Computed values

HgCd2SSe2 (space group Cm); Stillinger-Weber (force field); mean atomic volume 26.9 Å^3/atom
Pb3Hf2SnO9 (space group P3m1), constrained to the Pb3Hf2TiO9 lattice; DFT-HSE06; calculated min. direct gap 4.147 eV